| compound | case | method | remark | result |
|---|---|---|---|---|
| amorphous-phase InGaZnO4 | Zn atom (neighbours O at 1.89, 1.95 and 1.99 Å; H at 1.75 Å; nearest metal Ga at 2.97 Å; 1.75 Å from the defect) at an O vacancy holding one H (charge +1; as H on metal; the missing O was bonded to 1 In and 2 Zn; nearest metals Zn at 2.0 Å, In at 2.1 Å, Zn at 2.3 Å, Ga at 2.8 Å and Ga at 3.0 Å) | LAK on r2SCAN geometries | such values missed their lab check; a learned potential made the glass | electric quadrupole interaction constant C_Q(⁶⁷Zn) 22.0 MHz; electric field gradient asymmetry parameter 0.53 |
| In-Ga-Zn oxide (amorphous, 1:1:2 metal atomic ratio) | Zn atom (bonded to 4 O; to 3 O without the defect; 3.30 Å from the defect) at an O vacancy (charge +2; the missing O was bonded to 2 Ga and 1 Zn; nearest metals Ga at 1.7 Å, Zn at 1.9 Å, Ga at 1.9 Å, Zn at 3.3 Å and In at 3.3 Å) | HSE06 on r2SCAN geometries | such values missed their lab check; a learned potential made the glass; the structure isn't a minimum in HSE06; includes a lasting rearrangement of the glass | electric quadrupole interaction constant C_Q(⁶⁷Zn) 11.5 MHz |